DFT results

formula, symmetry, system, method, harmonic vibrational frequency [cm^-1], harmonic frequency calculated in the 72-atom host supercell with one k-point [cm^-1]
alpha-quartz SiO2, P3221, "Hf on Si's site next to interstitial H, charge -1, C1 symmetry, local vibrational mode: the 2nd highest of 4", r2SCAN meta-GGA, 1375, 1402